Computed values

Crystal & Space group & Theory & Mean plasma frequency [eV] \\
\hline
lithium calcium antimonide (LiCa$_3$Sb) & Cmcm & r2SCAN, from the Fermi surface & 2.59 \\
Ir$_2$TiAl intermetallic & I4/mmm & r2SCAN, from the Fermi surface & 3.77 \\
LaPdSn & P-62m & r2SCAN, from the Fermi surface & 2.11 \\
rhenium nitride (Re$_2$N) & P-31m & r2SCAN, from the Fermi surface & 5.12 \\
ordered Hf$_{0.5}$Zr$_{0.5}$S & R-3m & r2SCAN+rVV10, from the Fermi surface & 8.49 \\
S2 Si1 Y3 & Immm & r2SCAN, from the Fermi surface & 4.06 \\
hafnium tantalum selenide (HfTaSe$_4$) & C2/m & r2SCAN+rVV10, from the Fermi surface & 3.49 \\
barium tantalum oxide (Ba$_2$Ta$_{15}$O$_{32}$) & R-3 & r2SCAN, from the Fermi surface & 0.59 \\
WGe$_2$ (tungsten digermanide) & I4/mmm & r2SCAN, from the Fermi surface & 2.91 \\
rhodium zinc antimonide (Rh$_4$Zn$_3$Sb) & I4/mmm & r2SCAN, from the Fermi surface & 4.60 \\
HfMoRe2 & Fm-3m & r2SCAN, from the Fermi surface & 3.56 \\
strontium rhodium boride (Sr$_5$Rh$_{14}$B$_{10}$) & Fmmm & r2SCAN, from the Fermi surface & 2.45 \\
scandium carbide (Sc$_3$C$_2$) & R-3m & r2SCAN+rVV10, from the Fermi surface & 2.03 \\
Pt$_3$Au$_2$ intermetallic & R-3m & r2SCAN, from the Fermi surface & 6.71 \\
zirconium tantalum carbide (Zr$_3$TaC$_4$) & Pm-3m & r2SCAN, from the Fermi surface & 5.03 \\
C1 Si1 V2 & P6$_3$/mmc & r2SCAN, from the Fermi surface & 3.49 \\
Ge1 Te3 Y4 & R-3m & r2SCAN, from the Fermi surface & 3.28 \\
As1 Pd2 Te1 & P2$_1$/c & r2SCAN, from the Fermi surface & 3.25 \\
Y$_2$C$_3$ (yttrium sesquicarbide) & I-43d & r2SCAN, from the Fermi surface & 1.35 \\
Hf$_2$Sn intermetallic & P6$_3$/mmc & r2SCAN, from the Fermi surface & 2.55 \\
titanium niobium oxide (Ti$_2$NbO$_6$) & P-31m & r2SCAN, from the Fermi surface & 1.77 \\
Pt2B & P63/mmc & r2SCAN, from the Fermi surface & 6.01 \\
scandium zinc sulfide (Sc$_2$ZnS) & Cmcm & r2SCAN, from the Fermi surface & 3.39 \\
Mg2PtSi & P63/mmc & r2SCAN, from the Fermi surface & 4.67 \\